Simulation summary

Crystal; Case; Method; Remark; Result
bond scission of adsorbed CCCHO that gives CCCO* and H* on ruthenium (10-15); -; optB88-vdW//rev-vdW-DF2; the same calculation in rev-vdW-DF2 missed its lab check; forward activation barrier from the adsorbed reactant 0.60 eV
reaction SiH3N(CH3)2* → SiH2N(CH3)2* + H* on Si-terminated ZrSi2(021) (axes c < a < b); -; RPBE//rev-vdW-DF2; "DFT didn't follow the whole path; the reactant is unbound in this method, so this means little"; forward activation barrier from the adsorbed reactant 0.20 eV
the reaction CHNH2* → CNH2* + H* on Si-terminated TiSi(210) (axes b < c < a); -; RPBE//rev-vdW-DF2; -; forward activation barrier from the adsorbed reactant 1.01 eV
elementary step CCN* → CN* + C* on TaSi2(10-12) with Si termination; -; rev-vdW-DF2; "this method missed its lab check; the surface itself rearranges"; forward activation barrier from the adsorbed reactant 1.32 eV
the reaction ring-C6* → chain-C6* on Al/Co-terminated CoAl(110); chain-C6: a chain of bare carbon atoms, ring-C6: a ring of bare carbon atoms; optB88-vdW//rev-vdW-DF2; the same calculation in rev-vdW-DF2 missed its lab check; forward activation barrier from the adsorbed reactant 0.61 eV
reaction Al(CH3CH(CH2)CH3)(CH3CH(CH3)O)* → Al(CH3CH(CH3)O)* + CH3CH(CH2)CH3* on Al-terminated Al3Ti(110); -; RPBE//rev-vdW-DF2; -; forward activation barrier from the adsorbed reactant 0.98 eV
bond scission of adsorbed OBO that gives BO* and O* on molybdenum (321); -; RPBE//rev-vdW-DF2; -; forward activation barrier from the adsorbed reactant 0.76 eV
reaction Rh(acac)(CO)2* → Rh(acac)(CO)* + CO* on Rh(111) precovered with 5.7 NH per nm²; 1.57 nm² cell, acac: acetylacetonate; RPBE//rev-vdW-DF2; -; "forward activation barrier from the adsorbed reactant 0.32 eV; ETS − E(gas-phase reactant) 0.13 eV; ETS(covered) − ETS(clean), both relative to the gas phase 0.56 eV"